When Pt₅Ca (P6/mmm, hexagonal) (r2SCAN structure) is calculated with r2SCAN + SOC + Boltzmann transport with a constant mean free path (remark: the same calculation in r2SCAN missed its lab check; the mean Hall coefficient's sign depends on the scattering that is assumed), the ordinary low-field Hall coefficient RH for B ∥ a at 295 K (negative for electrons) is -0.001 ×10⁻¹⁰ m³/C, the low-field ordinary RH (295 K, H ∥ c) is -0.304 ×10⁻¹⁰ m³/C and the 295 K ordinary Hall coeff. (low field, avg. over directions, − for electrons, + for holes) is -0.102 ×10⁻¹⁰ m³/C.
We ran r2SCAN + Boltzmann transport with a constant relaxation time on Ba4Bi3 (I-43d) (r2SCAN structure) (remark: this method missed its lab check on Hall coefficients for a constant mean free path; without dispersion, so weakly bound layers or chains may lie too far apart) and found that its ordinary RH (295 K, B → 0) is 49.6 ×10⁻¹⁰ m³/C.
When Hg₄Pt (Im-3m, cubic) (r2SCAN structure) is calculated with r2SCAN + SOC + Boltzmann transport with a constant mean free path (remark: the same calculation in r2SCAN missed its lab check), the ordinary RH (295 K, B → 0) is 27.1 ×10⁻¹⁰ m³/C.
We ran PBEsol + Boltzmann transport with a constant mean free path on Pd3Bi2S2 (C2/m) (r2SCAN structure, axes c < b < a) (remark: the same calculation in r2SCAN missed its lab check; so anisotropic that a polycrystal's value can lie far from the mean) and found that its 295 K ordinary Hall coeff. (low field, avg. over directions, − for electrons, + for holes) is 0.226 ×10⁻¹⁰ m³/C.